DFT results

We ran rev-vdW-DF2 on a 2-atom Ni cluster on a free monolayer of MoS2, with one top S in 16 missing (unreacted with the surface) (remark: the same calculation in r2SCAN+rVV10 missed its lab check; only one of the forms has an atom in the vacancy) and found that its energy of the heaped or upright form less the flat-lying form is 2.65 eV.

When the Σ67 (337)[1-10] symmetric tilt grain boundary in fluorite CoSi2 is calculated with DFT (PBEsol) (remark: not checked against measurements; may include another fault beside the boundary; a lower structure may exist; may depend on the cell's size), the grain boundary energy per unit area is 0.952 J/m^2.